Within r2SCAN with HSE06 band edges, a sodium substitutional on indium in bixbyite indium(III) oxide (substitutional on Wyckoff letter d (multiplicity 24), surrounded by 6 oxygen atoms averaging 2.19 Å away) (remark: a further charge may be stable) is found to have a max. stable charge state q of 0.00 e and a lowest value of q among the stable charge states of -2 e. Within DD-PBE0 on HSE06 geometries, an iron substitutional on silicon in alpha-quartz silicon dioxide (charge +1, spin 3/2, about C2 symmetry, nucleus: Fe with 4 O at 1.69 Å, part of the defect and with the most spin) is found to have a spin-up minus spin-down electron count in the atom's Voronoi cell of 3.247 electrons. an isolated GaN(112̄0) slab of 10 cation planes built from the P6_3mc wurtzite phase (1 HCl(ads) per side per cell, cell area 29 Å²) was studied in LDA on r2SCAN+rVV10 geometries (remark: not checked against measurements), where its γ_surf (mean of both faces, relative to the crystal and free HCl at 0 K) equals 0.5 J/m2, its 0 K formation energy E_form relative to wurtzite bulk (P63mc) and HCl(g) equals 82.5 meV per cation and its mean HCl uptake energy per molecule, relative to the adsorbate-free film (negative if downhill) equals -2.821 eV. Within HSE06 on r2SCAN geometries, an O atom (bonded to 2 Ga and 1 Zn; 3.10 Å from the defect) at an O vacancy holding one H (charge +1; as H on metal; the missing O was bonded to 2 Ga and 1 Zn; nearest metals Ga at 2.0 Å, Ga at 2.0 Å, Zn at 2.9 Å, Ga at 3.2 Å and Ga at 3.3 Å) in amorphous In-Ga-Zn-O (In:Ga:Zn = 1:3:2) (remark: such values missed their lab check; a learned potential made the glass) is found to have a ¹⁷O quadrupolar coupling constant C_Q of 5.55 MHz. Within r2SCAN ΔSCF on r2SCAN+rVV10 geometries, an F atom (bonded to Si, and to Al of the surface; F-Si 1.89 Å, F-surface Al 1.76 Å) of intact adsorbed SiF4 on bare α-Al2O3(0001) (coverage 0.73 per nm²) (remark: its lab check passed, but had no case like this; partly dissociated, with a bond stretched by over 18%; a bond of the surface opens) is found to have a F 1s BE (vs. E_vac of the adsorbate-free surface, one-point calibration to experiment) of 692.15 eV. One H2O molecule in SiOₓ (amorphous, x = 1.5, cell formula Si₄₄O₆₆) (passing through a ring of 7 Si and 6 O at one periodic cell's bottleneck, centred 1.92 Å from the nearest atom of the undisturbed structure, closest contact 1.60 Å between H of the gas and O of the glass) was studied in r2SCAN+rVV10 (remark: not checked against measurements; the glass is a bond-switching model), where its permeation energy barrier ΔE_perm (top of the easiest pathway through the glass, with the free gas as zero) equals 0.21 eV, its activation energy for diffusion, from the most stable site to the top of the easiest path through the glass equals 0.86 eV and its ZPE-corrected minus uncorrected permeation barrier equals 0.13 eV. Inᵢ migration in tetragonal tungsten disilicide (I4/mmm) was studied in PBEsol on r2SCAN geometries (remark: not checked against measurements; may not be converged with the cell's size; a lower, disordered structure isn't counted), where its formation energy of the highest transition state for In migration, referenced to bulk In equals 10.19 eV. the transition state of the gas-phase reaction Si(CH3)3(N(CH3)2) + Si(OH)(CH3)(OSiH3)2 → Si(CH3)(OSiH3)2(OSi(CH3)3) + HN(CH3)2 (singlet path; second reactant: a molecular model of a silanol beside a methyl; surface modeled: a low-k organosilicate) was studied in ωB97X-D3(BJ), where its imag. freq. (abs. value) equals 107 cm⁻¹ and its net charge of the first reactant fragment from Hirshfeld population analysis equals 0.37 e. Within ωB97M-V//ωB97X-D3(BJ), the gas-phase silylation Rh(CH2CHCH2)3 + SiH4 → Rh(CH2CHCH2)2(SiH3) + CH3CHCH2 (remark: not checked against measurements; part of the path wasn't followed, so the barrier may be higher) is found to have a ΔH‡(298 K) relative to separated reactants on the singlet surface of 53.9 kJ/mol. H2 adsorbed on a full inhibitor layer of aniline (bound by aniline + OH* → C6H6N* + H2O; 2.7 per nm²) on amorphous TiO₂ surface bearing 4.1 OH groups per nm² (surface cell area 1.46 nm², p = 10 Pa) was studied in transition-state theory on optB88-vdW//r2SCAN+rVV10 (remark: r2SCAN+rVV10 missed its lab check on layers' densities and losses; one patch of a glass that a learned potential made), where its log10 of the equilibrium site occupancy (fraction of sites) by the intact molecule at 250 °C, neglecting reactions equals -7.1. Within PBEsol on r2SCAN geometries, a silver substitutional on tantalum in cubic tantalum monocarbide (Fm3̄m) (rich limits from the elemental reference phases or the onset of spontaneous vacancy formation, neglecting secondary compound phases) (remark: not checked against measurements) is found to have a solution energy of Ag under Ta-rich conditions, relative to bulk Ag of 4.90 eV and a solution energy of Ag under C-rich conditions, relative to bulk Ag of 4.47 eV. Al on Y's site in Al3Y (P63/mmc) was studied in r2SCAN + dilute-defect thermodynamics (remark: not checked against measurements), where its E_f,eff (low T, stoichiometric composition) equals 1.67 eV. The reaction Si-CH3 + NH3 → Si-NH2 + CH4 of one molecule with one Si-CH3 bond in hydrogenated amorphous silicon carbonitride (a-SiCN:H, 39 at.% H, Si₃₆N₂₂C₂₈H₅₄ cell) (scission of one 1.87 Å bond chosen for its low-lying transition state, with 2 N and 2 C around the attacked silicon and 3 H and 1 Si around the leaving carbon, whose other bonds lie 109°, 110° and 114° from it) was studied in r2SCAN+rVV10 (remark: this method missed its lab check on reaction energies; the glass is a bond-switching model), where its reaction Gibbs energy including by-product desorption to the gas phase at 25 °C and 1 bar of each gas equals -0.88 eV, its reaction Gibbs energy including by-product desorption to the gas phase at 400 °C and 1 bar of each gas equals -0.84 eV and its reaction Gibbs energy including by-product desorption to the gas phase at 900 °C and 1 bar of each gas equals -0.79 eV. Within DFT-r2SCAN, an In atom (with a share of the trapped electrons; neighbours O at 2.13, 2.13, 2.27, 2.48 and 2.59 Å; nearest metal Zn at 2.86 Å; 4.5 Å from the defect) at interstitial H (charge -1; as a hydroxyl; nearest metals Zn at 2.4 Å, Ga at 2.5 Å, Ga at 2.6 Å, In at 2.8 Å and Ga at 2.8 Å) in amorphous In-Ga-Zn-O (In:Ga:Zn = 2:1:2) (remark: such values missed their lab check, which had only other elements; a learned potential made the glass; the structure isn't a minimum in HSE06; it may ionize in a larger cell; metals trap two of the electrons, and in HSE06 such forms are almost never as stable as charge +1; includes a lasting rearrangement of the glass; the sign means little, as η is near 1) is found to have a ¹¹⁵In quadrupolar coupling constant C_Q of 191 MHz and an electric field gradient asymmetry parameter of 0.97. gaseous Ta(NH2)2 (name: diamidotantalum) was studied in r2SCAN-D4//ωB97X-D3(BJ), where its relative electronic energy of the quartet state (doublet = 0) equals 0.12 eV. A Ga atom (bonded to 2 O at 1.82 to 1.88 Å and 2 As at 2.39 to 2.42 Å; 0.8 Å into the GaAs from the interface) in a stack of Ga-terminated GaAs(001) capped with HfO₂ was studied in r2SCAN ΔSCF on HSE06 geometries (remark: atoms' shifts narrowly missed their lab check; one small model of the interface), where its ΔBE(Ga 2p) vs. the GaAs interior mean equals 0.00 eV. NF₃/fluorinated w-ZnO(101̄0) (11.9 F nm⁻²) (intact molecule, surface coverage 0.75 nm^-2) was studied in rev-vdW-DF2//r2SCAN+rVV10 (remark: not checked against measurements; the surface is metastable, as it has a lower form; at best metastable, as a reacted form is lower in r2SCAN+rVV10), where its adsorption energy, negative when adsorption is favourable equals -0.15 eV. Within HSE06 (partly with r2SCAN force constants) + T-matrix and Boltzmann transport, a manganese substitutional on silicon in zinc-blende GeSi (ordered structure, neutral charge state, 3 unpaired electrons) (remark: the same calculation in r2SCAN missed its lab check; leaves out scattering by the defect's spin or reorientation; rough, as its electronic state depends on the k-points; the real, disordered material conducts heat much less well) is found to have a defect concentration giving Δκ_L/κ_L,0 = −10% at 300 K of 5.7e+17 cm^-3 and a defect concentration giving Δκ_L/κ_L,0 = −50% at 300 K of 1.5e+19 cm^-3. Within harmonic transition-state theory on RPBE//rev-vdW-DF2, the reaction CH3CCH* → CH3CC* + H* on Mo(110) is found to have a 200 °C forward rate constant, log10(k/s⁻¹) of 3.1, a 300 °C forward rate constant, log10(k/s⁻¹) of 4.9, a 400 °C forward rate constant, log10(k/s⁻¹) of 6.2, a log10 of the reverse reaction rate per site in s⁻¹ at unit coverages and 300 °C of 3.7 and a log10 of the reactive sticking coefficient at 300 °C of 0.0. Within ωB97M-V//ωB97X-D3(BJ), the gas-phase reaction MoO2Br2 + cyclo[OSiH2OSiH2OSiH2OSiH2] → MoO2(OSiH2OSiH2OSiH2OSiH2Br)Br (second reactant: a molecular model of a siloxane ring of four Si; surface modeled: silica) (remark: not checked against measurements) is found to have a ΔH‡(298 K) relative to separated reactants on the singlet surface of 85.4 kJ/mol. The boron–sodium complex (B_{Mg}–Na_{Mg}) in cubic magnesia (Fm3̄m) (charge 0, Cs symmetry, local vibrational mode: the 2nd highest of 4) was studied in DFT-r2SCAN (remark: its lab check passed, but had no case like this), where its ν_harm equals 1093 cm⁻¹ and its harmonic LVM frequency for ¹⁰B instead of ¹¹B at the defect B site equals 1132 cm⁻¹. Substitutional gold in diamond cubic silicon was studied in r2SCAN with HSE06 band edges (remark: unreliable, as a larger cell changes the relaxation energy greatly), where its mean phonon energy ħω for electron capture at q = +1 equals 36 meV. breakdown of W(CH₂)(CH₃) already adsorbed on tungsten (110) into W(CH₃)* and CH₂* was studied in rev-vdW-DF2 (remark: this method missed its lab check), where its activation energy (E_a) relative to the adsorbed reactant state equals 0.59 eV. Within DFT-r2SCAN, SnO2 (P42/mnm) with H on 2.08% of the O sites (1.1×10²¹ cm⁻³) (periodic array of neutral dopants, at the undoped r2SCAN lattice, no spin-orbit coupling) (remark: not checked against measurements) is found to have a Fermi-surface band velocity as a fraction of the undoped band's, corrected for folding by the dopant superlattice of 0.73, a spectral weight of the unfolded band at the Fermi surface of 73 %, a H-derived fraction of the band at the Fermi level E_F of 0.7 % and a projected weight of the undoped band on the atom to be replaced, at the Fermi surface of 1.0 %.